First-principles data

Calculations on Cu3Au-type Cu3Pt (under uniaxial strain of +3% in the [110] direction) with PBEsol (remark: doubtful) yield a Fermi velocity averaged over the Fermi surface of 5.295 10⁵ m/s.

With rVV10, we obtain for Sn2GeCuSe4 (Pm, monoclinic) a formation enthalpy of -0.28 eV/atom.

With PET-OMAD-S (machine-learned potential), we obtain for ordered W0.5Mo0.5O3 (R3m, rhombohedral) a volume per atom of 14.0 Å³/atom.

With PBEsol, we obtain for W5Ti4 (P-3m1, trigonal) a lowest zone-center optical phonon frequency (negative if imaginary) of 79.06 cm^-1.